First-principles data

We ran HSE06+D3 on a 2D sheet of O3-nickel(IV) oxide (N = 2 layers) and found that its cleavage energy is 0.3 J/m².
We ran r2SCAN+D3(BJ) on a 2D sheet of As2 Cu1 Se1 in P3m1 (layer number N = 1) and found that its cleavage energy is 0.8 J/m².
When a 2D sheet of platinum disulphide in R-3m (layer number N = 1) is calculated with rev-vdW-DF2, the cleavage energy is 0.3 J/m².
When a 2D sheet of Pt1 S3 Se1 Sn1 in Cm (layer number N = 1) is calculated with SevenNet-0+D3(BJ) (machine-learned potential), the cleavage energy is 0.4 J/m².